crystal & symmetry & system & expt. & functional & remark & result \\
\hline
Ge$_{11}$Sn & P3m1 & - & - & PBE & - & compression modulus 56 GPa \\
alpha-CsSnI3 & Pm-3m & +2.4% uniaxial strain along [111] & - & HSE06@PBE & - & calculated band gap 0.84 eV \\
YLuAl2O6 & P-3m1 & -2% biaxial strain in the (10-10) plane & - & PBEsol & - & calculated lowest direct band-gap energy E$_{dir}$ 3.941 eV \\
BaCl2 & Pnma & -3.6% biaxial strain in the (001) plane & unstrained BaCl2 (Pnma): static permittivity 11.4 (293 K, anhydrous, at 60 MHz) & PBEsol & - & static dielectric constant 9.2 \\
Hf$_{4}$Se$_{3}$S$_{3}$Te$_{2}$ & - & two-dimensional (2D) nanosheet & - & LDA & doubtful & WF 5.40 eV \\
Cu$_{2}$InScO$_{4}$ & P$\bar{3}$m1 & - & - & r2SCAN+D3(BJ) & - & lowest zone-center optical phonon frequency (negative if imaginary) 44.24 cm-1 \\
TlCaLaMoO6 & F-43m & - & - & PET-OMat-S (machine-learned potential) & - & lowest zone-center optical phonon frequency (negative if imaginary) -234.5 cm-1 \\
AgGaOTe & R3m & constrained to the AgGaOSe lattice & - & PBEsol & - & density of states within about 0.2 eV of the Fermi energy 0.364 states/eV per atom \\